DFT results

| compound | space group | case | functional | remark | defect formation energy [eV] |
|---|---|---|---|---|---|
| MgV2O6 | C2/m | neutral V vacancy, 27-atom cell, from the pure elements | GGA-PBEsol | doubtful | 10.96 |
| Na2MgSiO4 | Pc | neutral Mg interstitial, 32-atom cell, from the pure elements | MACE-MPA-0 (machine-learned potential) | - | 2.09 |
| LiHg3 | P63/mmc | neutral Li vacancy, 24-atom cell, Hg-rich | GGA-PBEsol | - | 0.18 |
| Ti2ZrN3 | I4/mmm, No. 139 | point defect Ti_Zr (q = 0), 30-atom supercell, elemental reference states | GGA-PBE | - | -0.08 |
| OsSi | R3, No. 146 | point defect V_Si (q = 0) (4-fold site), +1% biaxial (111) strain, 32-atom supercell, Si-rich conditions | GGA-PBEsol | - | 2.93 |
| WNbTe4 | P-6m2, No. 187 | point defect Te_Nb (q = 0), 24-atom supercell, elemental reference states | r²SCAN | doubtful: it includes the strain energy of another functional's geometry | 3.50 |
| Rh3LiNa2O6 | C2/m, No. 12 | point defect Li_i (q = 0), 36-atom supercell, elemental reference states | PBE+rVV10L | doubtful: it includes the strain energy of another functional's geometry | 1.03 |
| Sc2YN3 | P-3m1, No. 164 | point defect V_Sc (q = 0), 24-atom supercell, elemental reference states | GGA-PBE | doubtful: it includes the strain energy of another functional's geometry | 9.56 |
| ordered Ga0.5Al0.5As0.5Sb0.5 | P3m1, No. 156 | point defect As_Sb (q = 0), -2% biaxial epitaxial strain on (0001) (ordered-phase indexing), 36-atom simulation cell, elemental phases as reference | GGA-PBEsol | doubtful: it includes the strain energy of another functional's geometry | -0.88 |
| ordered MgGe0.5Si0.5O3 | R3, No. 146 | point defect Ge_Si (q = 0), 40-atom supercell, elemental reference states | MACE-MPA-0+D3(BJ) (machine-learned potential) | - | 3.02 |
| D0c AlPt3 | - | point defect V_Pt (q = 0) (site 1 of 2), 32-atom supercell, Pt-rich conditions | PET-OMat-S (machine-learned potential) | - | 1.60 |
| W2C | P-31m | neutral W vacancy, 27-atom cell, W-rich | SCAN | doubtful: it includes the strain energy of another functional's geometry | 1.46 |
| Ge8S2Se3Te3 | Pm | neutral Ge vacancy (site 5 of 8), 32-atom cell, from the pure elements | LDA | doubtful: it includes the strain energy of another functional's geometry | 1.13 |
| ordered In0.5GaAl0.5O3 | Cm, No. 8 | point defect Al_Ga (q = 0) (6-fold site), 30-atom supercell, elemental reference states | MACE-MPA-0 (machine-learned potential) | - | -2.83 |
| NbMoSSe3 | P3m1 | neutral Se vacancy (site 1 of 3), 24-atom cell, from the pure elements | optB88-vdW | doubtful: it includes the strain energy of another functional's geometry | 2.11 |
| 2H-AlCuO2 | P63/mmc, No. 194 | point defect Al_Cu (q = 0), 32-atom supercell, elemental reference states | AM05 | doubtful: it includes the strain energy of another functional's geometry | -0.51 |
| ordered In0.4Al0.6As0.8Sb0.2 | Cm, No. 8 | point defect Sb_i (q = 0), 30-atom supercell, elemental reference states | PBE+D4 | doubtful: it includes the strain energy of another functional's geometry | 3.07 |
| VCu3Se4 | P-43m, No. 215 | point defect v_V (q = 0), 32-atom supercell, elemental reference states | GGA-PBEsol | - | 4.81 |
| ordered LuSi2Ta0.5Nb0.5O8 | P-4m2, No. 115 | point defect V_O (q = 0) (site 1 of 4), 24-atom supercell, elemental reference states | rSCAN | doubtful: it includes the strain energy of another functional's geometry | 5.78 |
| ordered TaAs0.5P0.5 | Imm2, No. 44 | point defect V_P (q = 0), 36-atom supercell, elemental reference states | GGA-PBE | - | 4.43 |
| Si clathrate VIII | - | point defect F_i (q = 0), 46-atom supercell, elemental reference states | LDA | - | -2.49 |
| Cu3InO2 | R-3m, No. 166 | point defect V_In (q = 0), 24-atom supercell, elemental reference states | MACE-MPA-0 (machine-learned potential) | - | 0.39 |
| ordered BaZr0.5Ti0.5O3 | Fm-3m, No. 225 | point defect V_Zr (q = 0), 40-atom supercell, elemental reference states | r²SCAN | - | 16.56 |
| YB6 | Pm-3m, No. 221 | point defect C_i (q = 0), 28-atom supercell, B-rich conditions | PET-OMat-S (machine-learned potential) | - | 3.46 |
| PtTiSi2 | Pm, No. 6 | point defect V_Si (q = 0) (site 1 of 8), 32-atom supercell, elemental reference states | GGA-PBE | doubtful: it includes the strain energy of another functional's geometry | 1.70 |
| Sc3AlN4 | Pm-3m | neutral O interstitial, 32-atom cell, from the pure elements | GGA-PBEsol | - | 0.96 |
| AlIn2Sb3 | P3m1, No. 156 | point defect V_Al (q = 0), 24-atom supercell, elemental reference states | GGA-PBEsol | doubtful | 1.99 |
| smithsonite (ZnCO3) | R-3c | neutral Zn vacancy, 40-atom cell, from the pure elements | LDA | doubtful: it includes the strain energy of another functional's geometry | 5.68 |
| TaTiSi4 | F222, No. 22 | point defect Ta_Ti (q = 0), 36-atom supercell, elemental reference states | SevenNet-l3i5 (machine-learned potential) | - | 0.30 |
| ordered In0.4Ga0.6P0.4As0.6 | Cm, No. 8 | point defect P_Ga (q = 0) (next to 1 As and 3 P), 30-atom supercell, elemental reference states | GGA-PBEsol | doubtful | 2.25 |
| Ga2InP3 | P21, No. 4 | point defect V_In (q = 0), 24-atom supercell, elemental reference states | PET-OMat-S (machine-learned potential) | - | 3.81 |
| Ti3NbSi4 | Pmmm, No. 47 | point defect V_Si (q = 0) (site 2 of 2), 32-atom supercell, elemental reference states | SevenNet-l3i5 (machine-learned potential) | - | 1.24 |